bare Ru(0001), surface Ru atom (bonded to 9 Ru, and to O and C of the adsorbate; level with the adsorbate-free surface's top heavy atom; one of 3 alike) beside intact adsorbed tricarbonyl(2,3-dimethylbutadiene)ruthenium, coverage 0.99 per nm² by RPBE ΔSCF on r2SCAN+rVV10 geometries (remark: its lab check passed, but had no case like this; at best metastable, as a reacted form is lower) => Ru 3d5/2 core-level binding energy (CLBE, Fermi-level reference, aligned to one measured peak) 279.94 eV, Ru 3d5/2 chemical shift referenced to the substrate's own Ru 3d5/2 line -0.05 eV